compound	functional	nearest-neighbour C_ads–Ru_surf distance [Å]	nearest-neighbour H_ads–Ru_surf distance [Å]	maximum C-C bond length within the adsorbate [Å]	d(C–O) in the adsorbate [Å]	d(C–H) in the adsorbate [Å]
CH3CC(O)CHC on the (0001) surface of ruthenium	rev-vdW-DF2	1.96	1.96	1.53	1.22	1.14